1. monoclinic CoFe₃PdNi (No. 6): DFT-r2SCAN mean density of states in a window of roughly ±0.4 eV centred on EF 0.728 states/eV per atom, DOS spin polarization near EF -65.52 %, maximum atom-resolved spin moment 2.985 Bohr magnetons
2. HfZr6In (P-6m2): DFT-HSE06 mean density of states in a window of roughly ±0.4 eV centred on EF 0.602 states/eV per atom
3. RhPt2AlGa (Cmmm), 1 + 1 superlattice: WC (remark: doubtful: the k-mesh, or the interpolation on it, may be too coarse) mean density of states in a window of roughly ±0.4 eV centred on EF 0.292 states/eV per atom
4. rhombohedral AuSn₄Sb (No. 166): r2SCAN+D3(BJ)-ATM mean density of states in a window of roughly ±0.4 eV centred on EF 0.428 states/eV per atom
5. orthorhombic SrAg₂Al (No. 63): DFT-PBEsol mean density of states in a window of roughly ±0.4 eV centred on EF 0.514 states/eV per atom
6. cubic TaRuCoAl (No. 216): SOGGA mean density of states in a window of roughly ±0.4 eV centred on EF 0.585 states/eV per atom, DOS spin polarization near EF 37.84 %, maximum atom-resolved spin moment 0.806 Bohr magnetons
7. rhombohedral Pd₆AlIn (No. 166), superlattice period 2 + 2: DFT-r2SCAN mean density of states in a window of roughly ±0.4 eV centred on EF 0.714 states/eV per atom
8. tetragonal Zr₄RhFe (No. 97): LAK mean density of states in a window of roughly ±0.4 eV centred on EF 0.922 states/eV per atom
9. La4MgAgPb2 (P4/nmm), 2 + 2 superlattice: DFT-PBEsol mean density of states in a window of roughly ±0.4 eV centred on EF 0.872 states/eV per atom
10. tetragonal Al₃SbTe₂ (No. 139): DFT-r2SCAN mean density of states in a window of roughly ±0.4 eV centred on EF 0.284 states/eV per atom
11. rhombohedral CoPdNi₂ (No. 166): BEEF-vdW mean density of states in a window of roughly ±0.4 eV centred on EF 1.303 states/eV per atom, DOS spin polarization near EF -67.08 %, maximum atom-resolved spin moment 1.809 Bohr magnetons
12. Ta2Zn3Pt3 (Pmc21), 2 + 2 superlattice: r2SCAN+SOC mean density of states in a window of roughly ±0.4 eV centred on EF 0.500 states/eV per atom
13. tetragonal CoPb₂ (No. 140): MS-PBEl mean density of states in a window of roughly ±0.4 eV centred on EF 0.811 states/eV per atom
14. Rh4CuAl3 (Pmmm): optB88-vdW mean density of states in a window of roughly ±0.4 eV centred on EF 0.402 states/eV per atom
15. orthorhombic HfNb₂ (No. 63): HISS mean density of states in a window of roughly ±0.4 eV centred on EF 0.984 states/eV per atom
16. MoPdCoNiGe2 (P4mm), 2 + 2 superlattice: AM05 (remark: doubtful: the average over energy may be far from the value at the Fermi level itself, and can even change the other way) mean density of states in a window of roughly ±0.4 eV centred on EF 0.910 states/eV per atom
17. LuScMn2Ru2Si2Ge2 (C222), 1 + 1 superlattice: DFT-r2SCAN mean density of states in a window of roughly ±0.4 eV centred on EF 0.365 states/eV per atom, DOS spin polarization near EF 11.84 %, maximum atom-resolved spin moment 3.170 Bohr magnetons
18. rhombohedral Zr₄CuZnGa₂ (No. 166): MS-PBEl mean density of states in a window of roughly ±0.4 eV centred on EF 0.659 states/eV per atom
19. tetragonal Ta₂Ni₃ (No. 129): DFT-r2SCAN mean density of states in a window of roughly ±0.4 eV centred on EF 0.465 states/eV per atom
20. orthorhombic CaAuZn (No. 62): DFT-r2SCAN mean density of states in a window of roughly ±0.4 eV centred on EF 0.507 states/eV per atom
21. cubic LaScAl₄ (No. 216), superlattice period 1 + 1: WC mean density of states in a window of roughly ±0.4 eV centred on EF 0.623 states/eV per atom
22. tetragonal LuCrO₄ (No. 141): DFT-PBEsol mean density of states in a window of roughly ±0.4 eV centred on EF 0.407 states/eV per atom, DOS spin polarization near EF 92.69 %, maximum atom-resolved spin moment 0.905 Bohr magnetons
23. trigonal Ni₂TeSe₆ (No. 162): DFT-r2SCAN mean density of states in a window of roughly ±0.4 eV centred on EF 0.523 states/eV per atom
24. tetragonal Cd₂HfAlPd₄ (No. 123), superlattice period 1 + 1: vdW-DF2 mean density of states in a window of roughly ±0.4 eV centred on EF 0.469 states/eV per atom
25. tetragonal CsKGa₂Pb₂ (No. 99): r2SCAN+D3(BJ) mean density of states in a window of roughly ±0.4 eV centred on EF 0.285 states/eV per atom
26. orthorhombic Sr₃Ca₃Zn₂ (No. 51), superlattice period 2 + 2: DFT (LDA) mean density of states in a window of roughly ±0.4 eV centred on EF 0.875 states/eV per atom
27. orthorhombic SrRhNiBiSb (No. 28), superlattice period 2 + 2: DFT-r2SCAN mean density of states in a window of roughly ±0.4 eV centred on EF 0.588 states/eV per atom
28. cubic Rh₃Ni (No. 221): TM mean density of states in a window of roughly ±0.4 eV centred on EF 1.295 states/eV per atom, DOS spin polarization near EF -12.04 %, maximum atom-resolved spin moment 0.877 Bohr magnetons
29. hexagonal Cu₅In (No. 189): DFT-r2SCAN mean density of states in a window of roughly ±0.4 eV centred on EF 0.283 states/eV per atom
30. cubic Pt₆AlGa (No. 225), superlattice period 1 + 1: DFT-r2SCAN mean density of states in a window of roughly ±0.4 eV centred on EF 0.572 states/eV per atom
31. MoWPt4 (Pmmm), 1 + 1 superlattice: WC mean density of states in a window of roughly ±0.4 eV centred on EF 0.563 states/eV per atom
32. monoclinic LaScPd₂InGa (No. 10), superlattice period 1 + 1: DFT-r2SCAN mean density of states in a window of roughly ±0.4 eV centred on EF 0.647 states/eV per atom